Compound & Space group & System & Method & ΔH$_{sol}$(La on Hf site) [eV] & Solution energy of La on the Hf site at saturation [eV] & Volume change per La atom substituting for Hf [Å3] \\
\hline
HfTi$_{2}$C$_{3}$ & Immm, no. 71 & dilute-limit La incorporation & DFT-PBEsol & 4.07 & 4.38 & 11.9 \\